Simulation summary

rev-vdW-DF2 run on CTe2 (P4_2/mnm, #136) finished: orientationally averaged effective hole mass (harmonic average) = 0.447 m0
HSE06+D3 run on InSiTe3 (P-31m, #162), +0.5% biaxial strain in the (0001) plane finished: volume = 31.6 Å³ per atom
PET-OMAD-S (machine-learned potential) run on Pd3Au2Ga2 (C2/m), -3% uniaxial strain along [001] (remark: doubtful: the cells may differ in a second way, such as a distortion that only some of them made, so their differences needn't come from the stated change) finished: volume = 15.5 Å³ per atom
r2SCAN+D3(BJ) run on In3Te4 (R-3m, #166), +6.75% shear strain between [11-20] and [0001] finished: ⟨d_NN⟩ = 2.911 Å, shortest bond length from Te to its first coordination sphere = 2.848 Å, largest Te–ligand distance in the first coordination shell = 3.262 Å